At the r²SCAN+rVV10 level, Ca9Bi3N2(10-10) surface [P-3m1, No. 164] (outermost layer CaBi, subsurface 2 Ca and, on the other side, outermost layer 2 Ca, subsurface CaBiN, 2 Ca and CaBiN) shows an averaged surface energy E_surf of 0.78 J/m² and an average of the principal surface stresses (mean of both faces, tension positive) of 0.7 N/m.
At the HSE06 level, a nearest-neighbor La(Hf)–La(Zr) pair in HfZrO4 (HZO) [Pc, No. 7] (an ordered alloy) shows a binding energy Eb (La(Hf)^{×} + La(Zr)^{×} ⇌ (La(Hf)–La(Zr))^{×}, positive = bound) of 0.80 eV and a binding energy Eb (La(Hf)′ + La(Zr)′ ⇌ (La(Hf)–La(Zr))′′, positive = bound) of -0.06 eV.
According to r²SCAN with HSE06 band edges, V(Bi) in BiSnSbO6 [P-31c, No. 163] has a number of singly occupied orbitals in the -2 charge state of 1 and a number of singly occupied orbitals in the -3 charge state of 0.00.
According to r2SCAN, the lanthanum–antimony anti-site defect pair in La4FeSb2S10 [Pbcm, No. 57] (charge: 0) has a formation energy of a close antisite pair of 0.58 eV.
According to r2SCAN, trirutile CrTa2O6 [P4_2/mnm, No. 136] has an E_f of -2.8 eV per atom.
According to r2SCAN, the (111) face of CaV2O6 (calcium metavanadate) [C2/m, No. 12] (outermost layer O, subsurface O and O, from the bulk band edges) has an ionization potential of 8.0 eV.
According to r2SCAN, the (10-1) surface of Na3SbO4 [P2/c] (ending in O over O and Na3Sb) has a filled surface-state position with respect to the VB maximum of 0.11 eV and a mean of the two principal surface stresses (tension positive) of 1.3 N/m.
At the r2SCAN level, ZnMnS2(11-20) surface [P3m1, No. 156] (outermost layer ZnMnS2, subsurface ZnMnS2) shows a sphere-integrated magnetic moment of the topmost manganese atoms of 4.17 μB.
According to r2SCAN, neutral V(Al) in La3AlTiS7 [P6_3, No. 173] (Al-rich) has a ΔEf without atomic relaxation of 5.13 eV and a net moment change of -3 μB.
At the r²SCAN+rVV10 level, Ba2TeI2 [P-3m1, No. 164] shows a distance to the convex hull of 61 meV atom⁻¹, a cohesive energy per atom of 4.01 eV per atom, a mass per unit volume of 4.61 g cm⁻³ and a spin-orbit-corrected formation energy per atom of -2.029 eV per atom.
At the r²SCAN+U level, a random alloy of CaV0.25Sn0.75O3 [Pnma] shows an E_f of -2.7 eV per atom.
According to r2SCAN, ZnNi2O4(001) surface [I4_1/a, No. 88] (outermost layer a half layer of Zn, subsurface 2 O) has an averaged surface energy E_surf of 1.29 J/m² and an average of the principal surface stresses (mean of both faces, tension positive) of 2.8 N/m.
According to r2SCAN, TmPt2Si2(001) surface [I4/mmm, No. 139] (outermost layer a half layer of Tm, subsurface Si) has a specific surface energy of 1.7 J/m².
According to HSE06, interstitial Pd diffusion in ZnO (zinc oxide) (charge state 0) has a 3D migration barrier of 0.86 eV.
According to r²SCAN with HSE06 band edges, Be on B's site in zinc-blende BP [F-43m] (in the growth that favours it most) has a charge-state 0 formation energy (EF at the VB maximum) of 1.59 eV and a charge-state -1 formation energy (EF at the VB maximum) of 1.80 eV.
According to r²SCAN with HSE06 band edges, Cr on Bi's site in SrBi2O6 [P-31m] (in equilibrium with the phases into which the crystal would decompose) has a formation energy (EF = Eg/2) of 2.07 eV.
According to r²SCAN+rVV10, the (01-15) surface of SnGe7Te8 [R3m] (ending in 4 Te over 3 Ge, from the bulk band edges) has an ionization potential of 4.4 eV.
At the HSE06 level, SmSI(0001) surface [R-3m, No. 166] (outermost layer I, subsurface Sm, from the bulk band edges) (remark: 4f levels left out) shows an ionization potential of 6.7 eV.
At the r2SCAN level, eta-Ti3N2(01-12) surface (outermost layer Ti, subsurface N, Ti and N) shows a specific surface energy of 2.5 J/m².
At the r²SCAN+U level, MgCo2(PO4)2(011) surface [P2_1/c, No. 14] (outermost layer O, subsurface Co, O, P and O) shows a filled surface-state position with respect to the VB maximum of 0.35 eV, an unoccupied surface-state depth (Ec − Ess) of 0.12 eV and a mean of the two principal surface stresses (tension positive) of 0.9 N/m.
At the r2SCAN level, TiNb4(111) surface [Fmmm, No. 69] (outermost layer Nb, subsurface Nb and Ti) shows a specific surface energy of 2.4 J/m².
At the r2SCAN level, the (110) surface of PtAg3 [Pm-3m] (ending in half a plane of PtAg over 2 Ag) shows a workfunction of 4.6 eV.
According to r2SCAN, Zr3Al2O(110) surface [P4_132, No. 213] (outermost layer 2 Zr, subsurface 2 Al) has a specific surface energy of 1.9 J/m².
At the HSE06 level, interstitial Zr diffusion in hexagonal lanthanum oxide [P-3m1, No. 164] (charge state +4) shows an E_mig within the (0 0 1) plane of 1.29 eV.